Formula & Symmetry & Theory & Bandgap pressure coefficient αP [meV/GPa] & Calculated slope of Eg versus the natural logarithm of volume [eV] & Calculated direct-gap volume deformation potential aV [eV] & log-log slope of magnetic moment versus volume & Inverse volume compressibility [GPa] \\
\hline
F₄MnN₂ & No. 12 & r2SCAN+U+rVV10 & 18.1 & -0.21 & -0.04 & 0.03 & 11.6 \\